Simulation summary

Crystal, Space group, Case, Theory, Remark, Result
Ge2SbSe2I3, Cmcm, on the lattice of Ge2SbS2I3, rev-vdW-DF2, -, average nearest-neighbor distance 2.817 Å; mean distance between the selenium site and the 4 closest atoms 2.680 Å
Pt₄Co₂Ge₃, "Amm2, orthorhombic", "ε_biax = +1% in the (001) plane, all other strains zero", DFT (PBE), -, average nearest-neighbor distance 2.453 Å; distance from germanium to the closest atom in its first coordination shell 2.394 Å; maximum distance from Ge to its first-shell neighbors 2.868 Å
Cu₂CdSnO₄, "P3̄m1, trigonal", "ε_biax = +1% in the (101̄0) plane, all other strains zero", DFT (PBEsol), -, average nearest-neighbor distance 1.910 Å; distance from cadmium to the closest atom in its first coordination shell 2.282 Å; maximum distance from Cd to its first-shell neighbors 2.290 Å
Mg₂AsCl, "P3m1, trigonal", "ε_biax = +2.4% in the (0001) plane, all other strains zero", DFT (PBEsol), -, average nearest-neighbor distance 2.557 Å; distance from arsenic to the closest atom in its first coordination shell 2.629 Å; maximum distance from As to its first-shell neighbors 2.715 Å
GaAl₅Sb₃As₃, "Pm, monoclinic", "ε = +1.5% along [001], all other strain components zero", DFT (PBEsol), -, average nearest-neighbor distance 2.541 Å; distance from gallium to the closest atom in its first coordination shell 2.517 Å; maximum distance from Ga to its first-shell neighbors 2.637 Å
Sc₃Ga₂N₅, "C2/m, monoclinic", in the Sc₃Al₂N₅ lattice, DFT (PBE), -, average nearest-neighbor distance 2.140 Å; mean distance between the gallium site and the 6 closest atoms 2.159 Å
Mn9InGa2, P-62m, "+2% biaxial strain in the (0001) plane, other dimensions held", DFT (PBEsol), doubtful, average nearest-neighbor distance 2.470 Å; distance from indium to the closest atom in its first coordination shell 2.653 Å; maximum distance from In to its first-shell neighbors 2.679 Å
CdZnO2, P3m1, +1.5% shear strain between [0001] and [1-100], DFT (PBE), -, average nearest-neighbor distance 2.064 Å; distance from oxygen to the closest atom in its first coordination shell 1.969 Å; maximum distance from O to its first-shell neighbors 2.231 Å
Sb₃GaSe₄Te₂, -, "two-dimensional crystal, -0.5% equibiaxial in-plane strain", DFT (PBE), -, average nearest-neighbor distance 2.674 Å; thickness d from the bottommost to the topmost atom 8.159 Å; distance from gallium to the closest atom in its first coordination shell 2.422 Å; maximum distance from Ga to its first-shell neighbors 2.547 Å
TaCrP₈, "C2, monoclinic", "ε_biax = +2% in the (001) plane, all other strains zero", DFT (PBEsol), -, average nearest-neighbor distance 2.266 Å; distance from phosphorus to the closest atom in its first coordination shell 2.222 Å; maximum distance from P to its first-shell neighbors 2.506 Å
TiRu₃O₈, "Immm, orthorhombic", "ε_biax = +1.6% in the (001) plane, all other strains zero", r2SCAN meta-GGA, -, average nearest-neighbor distance 1.961 Å; distance from oxygen to the closest atom in its first coordination shell 1.940 Å; maximum distance from O to its first-shell neighbors 2.045 Å
Sr₂TlAsI₂, "P6̄m2, hexagonal", "ε_biax = +2.25% in the (0001) plane, all other strains zero", DFT (PBE), -, average nearest-neighbor distance 3.389 Å; distance from strontium to the closest atom in its first coordination shell 3.197 Å; maximum distance from Sr to its first-shell neighbors 3.615 Å
CdI2-type PtSe₂, -, in the PtS₂ lattice, r²SCAN+D3(BJ), -, average nearest-neighbor distance 2.468 Å; mean distance between the selenium site and the 3 closest atoms 2.468 Å
HfSnSSe3, -, "sheet, +3% biaxial strain in its plane", DFT (PBEsol), -, average nearest-neighbor distance 2.579 Å; thickness d from the bottommost to the topmost atom 3.069 Å; distance from tin to the closest atom in its first coordination shell 2.606 Å
W₂Se₃S, -, "two-dimensional crystal, +2% equibiaxial in-plane strain", DFT (PBE), -, average nearest-neighbor distance 2.494 Å; thickness d from the bottommost to the topmost atom 3.405 Å; distance from tungsten to the closest atom in its first coordination shell 2.428 Å; maximum distance from W to its first-shell neighbors 2.567 Å
TaNbCN, "P6̄, hexagonal", "ε_biax = +1.5% in the (112̄0) plane, all other strains zero", DFT (PBE), -, average nearest-neighbor distance 2.121 Å; distance from nitrogen to the closest atom in its first coordination shell 2.039 Å; maximum distance from N to its first-shell neighbors 2.272 Å
t-HfO₂, -, "ε_biax = +1.6% in the (001) plane, all other strains zero", DFT (PBEsol), -, average nearest-neighbor distance 2.071 Å; distance from hafnium to the closest atom in its first coordination shell 2.071 Å; maximum distance from Hf to its first-shell neighbors 2.071 Å
WMoSe4, P-6m2, "+3% biaxial strain in the (0001) plane, other dimensions held", PBE+D3(BJ), -, average nearest-neighbor distance 2.551 Å; distance from tungsten to the closest atom in its first coordination shell 2.554 Å; maximum distance from W to its first-shell neighbors 2.554 Å
AuSe2, Pnnm, on the lattice of CuSe2, DFT (PBE), -, average nearest-neighbor distance 2.405 Å; mean distance between the gold site and the 6 closest atoms 2.589 Å
TiPdSi2, P21/m, +3.6% shear strain between [001] and [010], DFT (PBEsol), -, average nearest-neighbor distance 2.417 Å; distance from titanium to the closest atom in its first coordination shell 2.553 Å; maximum distance from Ti to its first-shell neighbors 2.735 Å
TiIr₃O₈, "Cmmm, orthorhombic", "ε = +2% along [001], all other strain components zero", DFT (PBEsol), -, average nearest-neighbor distance 1.973 Å; distance from titanium to the closest atom in its first coordination shell 1.972 Å; maximum distance from Ti to its first-shell neighbors 1.979 Å
GaS, -, "two-dimensional crystal, in the GaSe lattice", DFT (PBEsol), -, average nearest-neighbor distance 2.382 Å; thickness d from the bottommost to the topmost atom 4.448 Å; mean distance between the sulfur site and the 3 closest atoms 2.382 Å
β-InSe, -, "ε_biax = +1.5% in the (0001) plane, all other strains zero", PBE+D3(BJ), -, average nearest-neighbor distance 2.674 Å; distance from selenium to the closest atom in its first coordination shell 2.674 Å; maximum distance from Se to its first-shell neighbors 2.674 Å
BiSbSeTe2, Cm, "+4.5% biaxial strain in the (001) plane, other dimensions held", r²SCAN+D3(BJ), -, average nearest-neighbor distance 2.988 Å; distance from tellurium to the closest atom in its first coordination shell 2.974 Å; maximum distance from Te to its first-shell neighbors 3.247 Å